Simulation summary

Pb2SeTe in Pm was studied in r2SCAN (remark: doubtful: the k-mesh, or the interpolation on it, may be too coarse), where its lattice constant a equals 6.499 Å and its unit cell dimension b equals 6.366 Å.
A neutral Ni vacancy (16-fold site) in TaNi5 in F-43m (24-atom cell, Ni-rich) was studied in TM (remark: doubtful: it includes the strain energy of another functional's geometry), where its formation energy E_f equals 2.5 eV.
The Ti_Zr defect (13-fold site) in Zr₅Ru in No. 12 (sublattice concentration 1/30) was studied in HSE06, where its energy of substitution equals 0.3 eV.
The Au_Si defect in dimagnesium silicate in No. 227 (sublattice concentration 1/8) was studied in DD-PBE0 (remark: doubtful), where its computed largest spacing between adjacent energy levels near the Fermi level equals 4.039 eV. Measurements on undoped Mg2SiO4 (forsterite, Pnma) find a band gap of 8.7 eV (300 K, normal-incidence specular reflectance).
The (100) surface of anhydrous magnesium sulfate in No. 82 (t_film = 10.4 Å) was studied in MS-PBEl, where its ionization energy equals 8.2 eV.
A (110) slab of BaSr₂Zn (approximately 8 Å thick, indexed in the unit cell of the ordered structure) was studied in N12, where its mean density of states in a window of roughly ±0.2 eV centred on E_F equals 1.183 states/eV per atom.
The (100) surface of WCoNi2 in I4/mmm (3.5 Å film) was studied in vdW-DF2 (remark: doubtful: it includes the strain energy of another functional's geometry), where its surface energy σ equals 2.4 J m-2.
The v_Se[0] defect in Cd₂Zn₂S₃Se in No. 38 (32-atom supercell, elemental reference states) was studied in HSE06 (remark: doubtful: it includes the strain energy of another functional's geometry), where its formation energy E_f equals 2.7 eV.
Pb₂Bi₂S₃Po₂ in No. 164 was studied in r²SCAN+rVV10, where its computed largest spacing between adjacent energy levels near the Fermi level equals 0.442 eV and its computed highest occupied to lowest unoccupied eigenvalue gap equals 0.442 eV.
Within PBEsol, CsSnF3 in Pnma (remark: doubtful: this method may have relaxed the cell to another structure than the given one) is found to have a lattice constant a of 6.751 Å, a unit cell dimension b of 4.509 Å, a c-axis length of 14.44 Å, a crystallographic density D_x of 4.665 g/cc, an average nearest-neighbor distance of 2.283 Å and a closest atom–atom distance of 2.052 Å.
Within HISS+SOC, the (100) surface of lead diselenide in No. 140 (t_film = 9.6 Å) (remark: doubtful: it includes the strain energy of another functional's geometry) is found to have a surface energy σ of 0.3 J m-2.
The (110) surface of YAgSnTe₃ in No. 11 (t_film = 7.6 Å) was studied in HISS+SOC, where its computed bandgap energy equals 1.6 eV.